{"formula": "Ga₂CuIr₂MnTi₂", "sg": "P4̄m2", "case": "neutral iridium-on-copper antisite, supercell of 32 atoms", "xc": "rev-vdW-DF2", "density of states within about 0.4 eV of the Fermi level [states/eV per atom]": 0.381}
{"formula": "LaCa", "case": "(110) film, thickness ≈ 10 Å, indexed as {100} in the underlying cubic cell, Sr substituted for the outermost Ca", "xc": "optB88-vdW", "density of states within about 0.2 eV of the Fermi level [states/eV per atom]": 1.470}
{"formula": "AgAu₄", "sg": "I4/m", "case": "substitutional zinc impurity at the silver site, Zn doping level: 25%", "xc": "r2SCAN-L", "density of states within about 0.4 eV of the Fermi level [states/eV per atom]": 0.284}
{"formula": "Sc₂YLa₃O₉", "sg": "Cm", "case": "neutral scandium vacancy defect (4-fold site), supercell of 45 atoms", "xc": "DFT (PBEsol)", "calculated widest gap near the Fermi level [eV]": 3.001, "calculated gap between filled and empty levels [eV]": 0.000}
{"formula": "Hf6NbC7", "sg": "R-3m", "case": "neutral C vacancy (site 3 of 4), 42-atom cell, from the pure elements", "xc": "PET-OMat-S (machine-learned potential)", "formation energy [eV]": 1.12}
{"formula": "In2AsSb", "sg": "Cm", "case": "Hf substituting for In (site 6 of 8), 1 in 24", "xc": "r2SCAN meta-GGA", "lattice constant a [Å]": 7.763, "lattice constant b [Å]": 4.482, "lattice constant c [Å]": 29.43, "mean distance from the doped site to its 4 nearest neighbours [Å]": 2.775, "change in volume per atom [%]": 0.199}
{"formula": "ZrSc₄Mg", "sg": "P4/mmm", "xc": "HSE06 hybrid DFT", "remark": "doubtful: it includes the strain energy of another functional's geometry", "formation energy [eV per atom]": 0.02}
{"formula": "ZnAgHf(101̄0) surface", "sg": "P6̄2m", "case": "20.1-Å-thick slab", "xc": "DFT (PBEsol)", "calculated band gap [eV]": 0.00}
{"formula": "Ga₆PdRu₅", "sg": "C2/m", "case": "substitutional lead impurity at the gallium site (next to 6 Ga, 1 Pd and 7 Ru), site fraction 1/12", "xc": "r2SCAN+SOC", "remark": "doubtful: it includes the strain energy of another functional's geometry", "substitution energy [eV]": 2.28}
{"formula": "SrPS₄(110) surface", "sg": "P1̄", "case": "10.8-Å-thick slab", "xc": "HSE12", "calculated smallest direct gap [eV]": 3.909}
{"formula": "PbTiO₃ (lead titanium oxide)", "sg": "C2/c", "case": "substitutional sulfur impurity at the oxygen site (site 2 of 3), site fraction 1/24", "xc": "HISS", "calculated widest gap near the Fermi level [eV]": 4.230, "calculated gap between filled and empty levels [eV]": 4.230}
{"formula": "In₄AgCuAu₂Te₈", "sg": "Amm2", "xc": "r2SCAN meta-GGA", "volume [Å³ per atom]": 32.7}